First-principles data

Crystal & Symmetry & lab value & Method & Theoretical widest gap near the Fermi level [eV] & Theoretical gap between filled and empty levels [eV] \\
\hline
KTaO$_{3}$ & C2/c, No. 15 & KTaO3 (Pm-3m): band gap 3.6 eV (n-type) & DD-r²SCANH & 6.758 & 6.758 \\